Calculated properties

r²SCAN predicts that AuPt5 [No. 12] (pressure: 16 GPa) has a K0 of 334 GPa.
PBEsol predicts that NaBrI6 [No. 166] has a K0 of 14 GPa.
MACE-MPA-0 (machine-learned potential) gives W2Ru [No. 164] (lattice parameters set to V2Ru values) a K0 of 521 GPa.
r²SCAN gives TaRh3B [No. 221] a K0 of 263 GPa.